At the optB86b-vdW level, Au₂AgGe in Amm2 shows an electronic density of states near the Fermi level (within about 0.2 eV) of 0.355 states/eV per atom.
According to r2SCAN, TiTaNi₂Si₄ in P2/m has an electronic density of states near the Fermi level (within about 0.2 eV) of 0.489 states/eV per atom.
According to PBE, wurtzite MgTe in P63mc has a density of 3.659 g cm⁻³, a ⟨dNN⟩ of 2.817 Å, an a-axis lattice constant of 4.607 Å, a c-axis lattice parameter of 7.499 Å and an average Te-site bond length (4 nearest neighbors) of 2.818 Å. As measured, MgTe (P63mc) has a density of 3.86 g/cm³ (hexagonal) and a = 4.53, c = 7.406 Å (wurtzite, 300 K).
At the PBEsol level, TaTi₃Si₈ in Pmm2 shows a density of 5.407 g cm⁻³, a ⟨dNN⟩ of 2.495 Å, an a-axis lattice constant of 3.518 Å, a b lattice parameter of 3.571 Å, a c-axis lattice parameter of 13.43 Å and an average Ta-site bond length (10 nearest neighbors) of 2.696 Å.
At the PBEsol level, PbSi₅C₃Ge₃ in Pm shows a volume of 16.2 Å³ per atom.
At the PBE level, Zn₆S₅Se in P3m1 shows an average electron effective mass of 0.17 mₑ.
According to PBE, In3Al2Sb5 in I-4m2 has a volume of 33.8 Å³ per atom.
At the PBE+U level, Li₂TaSbO₆ in C2/m (remark: without LO-TO splitting) shows an ω_max(Γ) of 756 cm⁻¹.